Q: What does hybrid DFT (HSE06) give for SnZnHg$_{2}$Rb$_{2}$Sb$_{4}$ in P2$_{1}$2$_{1}$2?
A: The calculated energy band gap is 0.54 eV.

Task: estimate the r²SCAN+rVV10 result for CoAsTe in Pmn2$_{1}$.
Answer: E$_{f}$ -0.24 eV/atom

Q: What does DFT (r2SCAN) give for PdCa$_{9}$ in P$\bar{3}$m1?
A: The transparency bandwidth above the lowest plasmon energy is 0.00 eV, the width of the spectral range with hyperbolic behavior is 0.00 eV, the chroma C* is 10, the L* is 86, the a* is -4 and the CIELAB b* is 9.

Q: What does r²SCAN+rVV10 give for Ni$_{5}$Ti$_{4}$Li$_{4}$Ge$_{5}$ in I$\bar{4}$?
A: The magnetic moment per atom is 0.00 μB/atom.

Q: What does r²SCAN+rVV10 give for SrCa3Al2Ge2O12 in R3m?
A: The E$_{f}$ is -2.74 eV/atom.

Task: estimate the DFT (r2SCAN) result for La$_{4}$Si$_{2}$O$_{7}$S$_{3}$ in I4$_{1}$/amd.
Answer: shear modulus of elasticity 49 GPa and modulus of elasticity 129 GPa

Task: estimate the G0W0@r²SCAN (with r²SCAN's spin-orbit coupling added) result for SnAu$_{3}$KSi$_{2}$Te$_{6}$ in P312.
Answer: minimum vertical band gap from one-shot GW with spin-orbit coupling 1.40 eV and calculated E$_{g}$,dir − E$_{g}$ (G0W0+SOC) 0.13 eV

Task: estimate the DFT (r2SCAN) result for TiZr$_{4}$Si$_{3}$ in I4/mcm.
Answer: atomic volume 18.6 Å³ per atom

Task: estimate the r²SCAN, from the Fermi surface result for PdZr$_{2}$Hf in P4mm.
Answer: average unscreened plasma frequency 3.86 eV

Q: What does Meep, on r²SCAN+U with the gap of HSE06 give for Pd$_{3}$Ni$_{2}$O$_{8}$ in R$\bar{3}$m?
A: The 365 nm extinction ratio as a wire-grid polarizer is 3.4 dB and the WGP transmission T (λ = 365 nm) is 91 %.

Task: estimate the DFT (r2SCAN) result for the (110) face of Al$_{3}$SiCN$_{3}$ in Pmn2$_{1}$.
Answer: E$_{surf}$ 2.03 J/m2

Q: What does r²SCAN+U give for W$_{2}$La$_{5}$O$_{12}$ in C2/m (remark: the magnetic order is undecided)?
A: The maximum atomic magnetic moment μ$_{max}$ is 0.19 Bohr magnetons, the magnetization is 0.04 T and the energy change from FM to the most stable non-FM ordering is 0.0 meV per magnetic atom.